N at the O position in Ti$_3$SiO (Cmcm) (1 in 6) was studied in DFT-HSE06 (remark: doubtful: it includes the strain energy of another functional's geometry), where its substitution energy equals 1.41 eV.